DFT results

optB88-vdW predicts that a (010)-oriented surface of TiTaAl4 (space group #38) (t_film = 3.9 Å) has a computed band gap E_g of 0.00 eV.
HSE06@PBE gives SnGeSb4Te8 (space group #10) (remark: doubtful: the step to a band edge, which was taken from another method's bands, may not hold here) a computed band gap E_g of 0.45 eV.
DFT (PBE) gives CaZrPt6 (space group #123) a computed band gap E_g of 0.00 eV.
HSEsol gives a nanosheet of Ta4Se5S3 a computed band gap E_g of 0.00 eV.
DFT (PBE) gives InGaAsSb (space group R3m) a computed band gap E_g of 0.00 eV.
HSE06@PBE predicts that Sn2GeZnO4 (space group #6) has a computed band gap E_g of 0.82 eV.
HSE06@PBE predicts that a (100)-oriented surface of Cs2PdI6 (space group #139) (t_film = 4.4 Å) has a computed band gap E_g of 1.74 eV.
HSE06@PBE gives a (11-20)-oriented surface of LiNbS3 (space group #161) (t_film = 9.5 Å) a computed band gap E_g of 2.34 eV.
DFT (PBEsol) predicts that the (100) surface of Mo2CoS4 (space group C2/m) (11.3 Å film) has a computed band gap E_g of 0.00 eV.
HSE06@PBE gives 3R-MoS2 (space group R3m) a computed band gap E_g of 1.23 eV.
PBE0@PBE gives a nanosheet of InSbTe3 a computed band gap E_g of 1.13 eV.
DFT (PBE) predicts that a (100)-oriented surface of tetragonal HfO2 (t_film = 7.2 Å) has a computed band gap E_g of 3.81 eV. Experimentally, bulk HfO2 (phase not stated) has a band gap of 5.68 eV (approximate value).